Calculated properties

With the learned potential PET-MAD, at its own relaxed structure and not DFT's, we obtain for Ti2SiO6 (space group C2) a volume after relaxation with a machine learning potential of 16.44 Å³ per atom, a ML-potential energy of formation for structures optimised with the same potential of -3.133 eV/atom and a machine-learned force field energy above the hull of competing phases at MLFF-optimised geometries of 100 meV per atom.
Calculations on Ta2Os3IrAl2 (space group Pn-3m) with r²SCAN yield a site magnetic moment (max.) of 0.44 μB, a magnetisation μ_0M of 0.07 T, a magnitude of the spin polarisation P at the Fermi energy of 51 % and a magnetic energy difference ΔE = E_other − E_FM (lowest-energy other order) of 9 meV per magnetic atom.
With r²SCAN+rVV10, we obtain for Cr₂GeTe₃ (space group No. 187) a ρ of 6.31 g/cm3, an energy above the convex hull of competing phases of 208 meV per atom, an atomization energy per atom of 3.35 eV/atom and a total DOS at the Fermi energy of 0.34 per eV per atom.
With r²SCAN+rVV10, we obtain for BiHg₃SeS₃Br (space group No. 6) a net magnetic moment μ of 0.0 μ_B/atom.